## cubic Laves phase Al$_{2}$Ca
LDA results
Poisson's ratio (Hill average): 0.193
longitudinal speed of sound in a polycrystal: 6.839 km/s
transverse speed of sound in a polycrystal: 4.219 km/s
elastic Debye temperature: 509.7 K